Calculated properties

1. Sr3P2S8 (space group R-3c): r2SCAN+rVV10 ΔHf -1.43 eV per atom
2. LiYMo2O8 (space group P-1): HSE06 electronic contribution to the dielectric constant 3.55, refractive index n 1.88, birefringence Δn 0.096, optical reflectivity at photon energies below Eg 0.094, electronic polarizability 17.1 Å³ per formula unit
3. Zr3Pd4Bi4 (space group I-42m), at 600 K: r2SCAN frequency at 50% cumulative lattice thermal conductivity for 100 nm grains 40 cm-1, frequency at 90% cumulative lattice thermal conductivity for 100 nm grains 79 cm-1
4. RbNa7Co2O6 (space group C2/m): r2SCAN+U calculated smallest direct gap 1.79 eV